Q: What does r2SCAN+U give for the (010) surface of InWO4 (space group Cmmm)?
A: The adsorption energy of H2O on a metal or metalloid ion is -1.12 eV, the adsorption energy of CO on a metal or metalloid ion is -0.41 eV and the adsorption energy of CO on a metal or metalloid ion less that of H2O is 0.71 eV.